LiScVCl6 (P-31c) / r2SCAN+U / dNN(Sc–Cl) 2.49 Å / dNN(V–Cl) 2.50 Å / dNN(Li–Cl) 2.64 Å